Simulation summary

DFT-r2SCAN predicts that a neutral Mg-on-Al antisite (next to 4 Al and 8 Li) in Li3MgAl4 (P-4m2) (32-atom cell, from the pure elements) has a defect formation energy of 0.10 eV.
DFT-r2SCAN gives the F_C defect in rock-salt HfC (12.5% F) a density of states within about 0.4 eV of the Fermi level of 0.219 states/eV per atom.
DFT-PBEsol gives a SrMnNiAs2(100) slab (I-4m2, #119) (6.0 Å film) a density of states within about 0.2 eV of the Fermi level of 0.609 states/eV per atom, a spin polarisation near the Fermi level of -15.90 % and a largest spin moment on one atom of 2.987 μB.
r2SCAN+SOC gives the In_Ge defect in Ti2Ge (I4/mcm, #140) (1 in 8) a density of states within about 0.4 eV of the Fermi level of 0.652 states/eV per atom.
DFT-PBEsol gives the Ta_Ge defect in beta-Ge3N4 (P63/m, #176) (1 in 12) a substitution energy of -0.37 eV.
DFT-r2SCAN gives a FePd2Au(110) slab (P4/mmm, #123) (3.9 Å film) a net moment of 1.05 μB per atom.
HISS gives V6RhCo (Pm-3, #200) a density of states within about 0.4 eV of the Fermi level of 0.460 states/eV per atom.
DFT-r2SCAN predicts that InGa2P2Sb (Cm, #8) has a mean electron mass of 0.08 electron masses.
HSE12s gives Ta4Ru2NiPdSn4 (I-4, #82) an elastic Debye temperature of 332.4 K.
r2SCAN+SOC gives a Sc3RhIn3Sn2(10-10) slab (P-62m, #189) (6.3 Å film) a calculated band gap of 0.00 eV.
DFT-PBEsol gives FeIr2Ga4 (C2/m, #12) a calculated band gap of 0.00 eV.
mBEEF predicts that the Ge_Al defect in KAlSiO4 (I-4, #82) (1 in 4) has a net spin moment of the cell of 1 μB and a largest spin moment on one atom of 0.343 μB.
PET-OMat-S (machine-learned potential) predicts that a KMoPO5Cl(100) slab (P4/nmm, #129) (9.7 Å film) has a surface energy of 0.45 J/m².
PET-MAD-S 1.6+D3(BJ) (machine-learned potential) gives Sn2Si3GeSe12 (P1) a transverse speed of sound in a polycrystal of 1.851 km/s and an elastic Debye temperature of 203.5 K.
MACE-MPA-0 (machine-learned potential) gives GaAl2P2Sb (Cm, #8) an elastic Debye temperature of 371.6 K.
HSEsol gives Li2VGeO5 (P4/nmm) a calculated gap between filled and empty levels of 3.337 eV and a largest spin moment on one atom of 0.768 μB.